DFT results

[PBEsol ΔSCF on r²SCAN+rVV10 geometries] Ir(111)-(2×2)-O (θ = 1/4, fcc sites), surface Ir atom (bonded to O and 9 Ir, and to Br of the adsorbate; 1.1 Å below the adsorbate-free surface's top heavy atom; one of 3 alike) beside reacted SiBr4 (split into Br2Si (on Ir and O) and 2 × Br (on Ir)), at a coverage of 0.98/nm² (remark: its lab check passed, but had no case like this; other products may be lower): Ir 4f7/2 BE (vs. EF, one-point calibration to experiment) = 60.69 eV, iridium 4f7/2 core-electron binding energy shift (ΔCEBE) from the same level in the substrate = -0.12 eV